1. orthorhombic Ti₂N₂O in Imm2, constrained to the Ge₂N₂O lattice: PBE+U harmonic mean of the directional hole effective masses 2.232 m₀
2. monoclinic Sn₄SSeTe₂ in Pm: r2SCAN+rVV10 harmonic mean of the directional hole effective masses 0.181 m₀
3. monoclinic SiGe₂N₄ in P2₁/m, strained +2.25% in shear between [001] and [010]: DFT (PBEsol) harmonic mean of the directional hole effective masses 1.311 m₀, energy relative to the unstrained structure 1.328 meV/atom, τ_shear 1.608 GPa
4. MoSTe, isolated sheet, uniaxial strain εxx = +2%, x ∥ shortest lattice vector: LDA (VWN) harmonic mean of the directional hole effective masses 3.658 m₀